{"compound": "clean (111) surface of copper", "system": "C atom (bonded to O and 3 C) of intact adsorbed tBuOH, adsorbate coverage of 1.14 per nm²", "method": "RPBE ΔSCF on r²SCAN+rVV10 geometries", "remark": "not checked against measurements; the hole is probably overscreened in this small cell", "core-level C 1s binding-energy shift (relative to C bonded to O and 3 C in gaseous tBuOH, after adding the adsorbate-free surface's work function) [eV]": -0.61}
{"compound": "AlN", "system": "Li_{Al}-Ti_{Al} complex, charge 0, spin 1/2, about Cs symmetry, nucleus: Ti with 4 N at 1.84 to 1.93 Å, part of the defect, 4.97 Å from the atom with the most spin", "method": "HSE06", "remark": "transition-metal guests' couplings missed their lab check", "principal ⁴⁷Ti hyperfine value (smallest in size) [MHz]": -0.54, "principal ⁴⁷Ti hyperfine value (middle in size) [MHz]": -0.58, "principal ⁴⁷Ti hyperfine value (largest in size) [MHz]": -0.86, "core-polarization part of the isotropic ⁴⁷Ti hyperfine coupling [MHz]": 0.08}
{"compound": "In atom inserted into amorphous TiSi", "system": "relaxation started from the biggest holes in the network, averaged over sites", "method": "RPBE on r²SCAN geometries", "remark": "not checked against measurements; a learned potential made the glass", "solution energy (against bulk In) [eV]": 1.54}
{"compound": "4H-SiC(0001), with one OH on each top Si atom", "system": "band of the Si-O stretch of OH bonded to Si (mixed with the motion of the slab's own bonds; bend of OH bonded to Si; 7 modes per cell) at the reacting site after the step O-H* + MoO2Cl2 → O-MoO2Cl* + HCl, 1.0 nm² cell", "method": "r²SCAN+rVV10", "remark": "an idealized termination; the product may have lower forms", "mean length of the stretching bonds [Å]": 1.649, "Cartesian force constant between the bond's two atoms (along the bond) [eV/Å²]": 24.2, "share of the named motion in the band [%]": 72}
{"compound": "In-Zn-O in the amorphous phase (In:Zn at. ratio 5:1)", "system": "O atom (of a hydroxyl; neighbours Zn at 2.04 Å (which has 5 O), In at 2.23 Å (5 O), In at 2.36 Å (6 O); H at 0.992 Å; 0.99 Å from the defect) at interstitial H (charge +1; as a hydroxyl; nearest metals Zn at 2.4 Å, In at 2.6 Å, Zn at 2.7 Å, In at 2.7 Å and In at 2.8 Å)", "method": "LAK on r²SCAN geometries", "remark": "such values missed their lab check; a learned potential made the glass", "quadrupole coupling C_Q of ¹⁷O [MHz]": -4.76, "field-gradient asymmetry η": 0.57}
{"compound": "tetragonal P42/nmc HfO2 with Ho substituting 12.5% of the cation sites and charge-compensating vacancies on 3.12% of the O sites", "system": "fully relaxed, single Hf28Ho4O62 SQS", "method": "r²SCAN+rVV10", "remark": "this method missed its lab check; the tetragonal cell is distorted, and is tetragonal only on average", "energy relative to the polar Pca21 phase [meV per formula unit]": -9.0}
{"compound": "transition state for diffusion of B into the Si-terminated C49-TiSi2(021) surface", "system": "axes a < c < b, 1.2 B atoms/nm², between its most stable site up to 2.37 Å deep and that 2.37 to 4.73 Å deep", "method": "rev-vdW-DF2", "remark": "the real surface would probably be partly covered by its own adatoms; the saddle leads to a state with a displaced host atom", "largest displacement of a host atom [Å]": 0.89, "strain energy of the host lattice [eV]": 2.39}
{"compound": "wurtzite GaN", "space_group": "P63mc", "system": "B on Ga's site, charge +1, C3v symmetry, local vibrational mode: the 2nd highest of 6, mostly of atoms other than the defect's B", "method": "HSE06 at r²SCAN's lattice", "harmonic wavenumber [cm-1]": 811}
{"compound": "In-Ga-O in the amorphous phase (In:Ga at. ratio 1:5)", "system": "Ga atom (with a share of the trapped electrons; neighbours O at 1.87, 1.88 and 1.92 Å; nearest metal Ga at 2.41 Å; 2.88 Å from the defect) at interstitial H (charge -1; as a hydroxyl; nearest metals Ga at 2.6 Å, Ga at 2.7 Å, Ga at 2.8 Å, Ga at 2.9 Å and Ga at 3.0 Å)", "method": "LAK on r²SCAN geometries", "remark": "such values missed their lab check; a learned potential made the glass; metals trap two of the electrons, and in HSE06 such forms are almost never as stable as charge +1; includes a lasting rearrangement of the glass", "quadrupole coupling C_Q of ⁷¹Ga [MHz]": -22.8, "field-gradient asymmetry η": 0.54}
{"compound": "ZrSSe/HfSe2 heterobilayer (ZrSSe on top, ordered S-Zr-Se from the bottom) under interlayer sliding from AbC AcB to AbC BaC stacking", "system": "site order bottom to top, uppercase = anion, coherently strained layers", "method": "LDA", "remark": "not checked against measurements; rough, as the gap is nearly or fully closed", "change in the electrostatic potential step (vacuum above minus below) [mV]": -139.8, "switchable 2D polarization (half the magnitude of the change in the vertical dipole per area) [pC/m]": 0.619, "sliding barrier (out of AbC BaC stacking) [meV per unit cell]": 13.64, "sliding barrier per area (out of AbC BaC stacking) [meV/Å²]": 1.172, "sliding barrier (out of AbC AcB stacking) [meV per unit cell]": 8.28, "peak interlayer shear stress (out of AbC BaC stacking) [MPa]": 253}
{"compound": "rutile SnO2", "system": "Hg_{Sn} defect, charge +1, spin 1/2, about C2h symmetry, nucleus: Hg with 6 O at 2.04 to 2.21 Å, part of the defect, 2.21 Å from the atom with the most spin", "method": "HSE06", "remark": "the isotropic part lacks core polarization", "principal ¹⁹⁹Hg hyperfine value (smallest in size) [MHz]": -949, "principal ¹⁹⁹Hg hyperfine value (middle in size) [MHz]": -1224, "principal ¹⁹⁹Hg hyperfine value (largest in size) [MHz]": -1233}
{"compound": "a Ga dangling bond (backed by three N) with added Cl near the interface of SiO2 on GaN(1-100)", "system": "0.6 Å into the GaN from interface 1", "method": "r²SCAN", "remark": "one site in one model; one charge is only metastable; a lower structure may be missing; the same calculation in HSE06 missed its lab check", "transition level above valence band of GaN (+1/0) [eV]": -0.22}